Computed values

Task: estimate the DFT (r2SCAN) result for Nb3Ge2 (P63/mcm).
Answer: shear modulus G 87 GPa and Young's modulus E 227 GPa

Task: estimate the r2SCAN+rVV10 result for tetragonal PrCuSb₂ (P4/nmm, no. 129).
Answer: average volume per atom 24.1 Å3/atom

Task: estimate the the study of doping limits (r2SCAN, against HSE06's band edges) result for Ba3Si2As4 (C2/c).
Answer: n-type doping limit below the conduction band minimum -0.49 eV

Task: estimate the RPA, on RPBE's structures result for the (0001) surface of hcp Ag (P63/mmc).
Answer: adsorption energy of CO in the random phase approximation 0.04 eV